Compound  Symmetry  System  Functional  Remark  Average outward displacement of the defect's nearest neighbors [Å]  Largest displacement magnitude among host-lattice atoms [Å]
Ir9 Sc2 Zr1  #123  neutral scandium monovacancy (V_Sc), supercell of 24 atoms  r²SCAN  -  -0.102  0.166
Ta3Mo  Immm  neutral Mo vacancy, 36-atom cell  r²SCAN  -  -0.076  0.093
C14 TaV2  -  neutral tantalum monovacancy (v_Ta), supercell of 36 atoms  r²SCAN  -  0.028  0.087
Fe4 Mn1 Ti1  #216  neutral iron monovacancy (V_Fe), supercell of 24 atoms  GGA-PBEsol  doubtful  -0.078  0.082
Rh1 Ru1 Te4  #14  neutral ruthenium monovacancy (V_Ru), supercell of 24 atoms  r²SCAN  -  0.017  0.073
YbMnSb2  P4/nmm  neutral Sb vacancy (8-fold site), 32-atom cell  GGA-PBEsol  -  -0.061  0.147
Nb1 Zn6 Zr1  #123  neutral zirconium monovacancy (V_Zr), supercell of 32 atoms  r²SCAN  -  -0.103  0.132
F6 Ni1 Rh1  #148  neutral fluorine monovacancy (V_F), supercell of 32 atoms  r²SCAN  -  0.093  0.178